BLYP gives Ag9Al5Zn in R3, no. 146 a density of states within about 0.4 eV of the Fermi level of 0.294 states/eV per atom.

OFR2 gives LaO4SrV in Cmmm, no. 65 a density of states within about 0.4 eV of the Fermi level of 0.276 states/eV per atom, a spin polarisation near the Fermi level of 93.87 % and a largest spin moment on one atom of 1.740 μB.

r2SCAN-L gives AgAuBr2CuI2 in C2, no. 5 a density of states within about 0.4 eV of the Fermi level of 0.865 states/eV per atom.

optPBE-vdW gives CoGe2Hf2NiSi2 in Pm, no. 6 (Pm ordering, 50% unlike pairs) a density of states within about 0.4 eV of the Fermi level of 0.387 states/eV per atom.